As measured, CdTiO3 (Pnma) has a density of 6.33 g/cm³ (perovskite type, X-ray cell volume). When cadmium titanate (space group Pnma, #62) is calculated with r2SCAN, the ρ is 6.30 g/cm³ and the crystal binding energy relative to isolated atoms is 5.38 eV per atom.